DFT results

vdW-DF-C09 gives Pt3Si (Pm-3m) a density of states within about 0.2 eV of the Fermi level of 0.363 states/eV per atom and a mean Fermi velocity of 3.226 10⁵ m/s.
TASK gives SrSbAs (P3m1, #156) (remark: doubtful) a mean Fermi velocity of 6.908 10⁵ m/s.
r2SCAN meta-GGA gives Sr4Po3S (Pm-3m) a theoretical smallest direct gap of 2.155 eV.
r2SCAN meta-GGA gives PbCd3Se2S2 (C2) (+3% shear strain between [001] and [010]) (remark: without LO-TO splitting) a highest zone-center phonon frequency of 286 cm-1.